formula	system	theory	in-plane strain perpendicular to the loading direction [%]
WMoS4	sheet, +1.5% uniaxial strain in its plane, at right angles to a shortest lattice vector	PBEsol	-0.213